Computed values

DFT-PBEsol predicts that Sr2PtZn3 in R-3m has a DOS near E_F (about ±0.2 eV) of 0.579 states/eV per atom, a G_VRH of 26.64 GPa, a modulus of elasticity (Hill average) of 70.08 GPa, an elastic stiffness constant C11 of 95.51 GPa, an elastic stiffness constant C12 of 44.97 GPa and an elastic stiffness constant C13 of 48.32 GPa. optB86b-vdW gives ordered ZnS0.75Te0.25 in Amm2 a calculated E_g (direct) of 0.626 eV. DFT-PBEsol predicts that CaZnGe in P4/nmm has a formation enthalpy of -0.5 eV per atom. DFT (r2SCAN) gives Pb2ZnSnTe4 in P4mm a formation enthalpy of -0.3 eV per atom.